First-principles data

| crystal | space group | system | theory | result | experiment |
|---|---|---|---|---|---|
| V3CN2 | P-3m1 | O substituting for C, 1 in 4 | PBE | a 2.923 Å; lattice parameter c 7.208 Å; mean distance between the dopant and its 6 nearest neighbours 2.205 Å; relative change in volume per atom 0.529 % | - |
| gamma-iron(II) orthosilicate | - | B_Si center, 1 out of 4 | LDA | total magnetic moment per cell 32.83 μB; largest single-site spin moment (m_max) 3.572 μB | - |
| monoclinic TiGeSi | C2/c | - | LDA | mean atomic volume 14.4 Å^3/atom | - |
| tetragonal ordered Mg0.5Zn0.5O | P4/mmm | (110) slab, slab thickness = 8.5 Å | r2SCAN+D4 | surface energy 1.10 J m⁻² | - |
| Cd6S3TeSe2 | P31m | - | Stillinger-Weber (force field) | GH 33.02 GPa; modulus of elasticity (Hill average) 82.58 GPa; maximum zone-centre vibrational frequency of the computational cell 357.7 cm-1; energy relative to the composition-weighted average of Cd2SSe and Cd2STe in their P3m1 forms -0.013 meV per atom; Poisson's ratio from the Hill-averaged bulk and shear moduli 0.250; vL (polycrystal) 4.294 km/s | - |
| tantalum disulphide | - | 2D sheet | PBE | near-Fermi-level density of states (DOS, window half-width ≈ 0.4 eV) 0.422 states/eV per atom | - |
| trigonal ordered Al0.5Ga0.5Te0.5Se0.25S0.25 | P3m1 | - | PET-OMAD-S+D3(BJ) (machine-learned potential) | formation enthalpy -0.38 eV/atom | - |
| hexagonal cadmium monosulfide | P6_3/mmc | (11-20) slab, slab thickness = 3.8 Å | HSEsol | calculated bandgap 2.98 eV | bulk CdS (phase not stated): band gap = 2.4 eV (direct, bulk) |